Ti₂CN₄ (No. 164) by r2SCAN meta-GGA → volume 10.5 Å³/atom
Ti₂TaPb (No. 123) by DFT (PBEsol) → volume 18.2 Å³/atom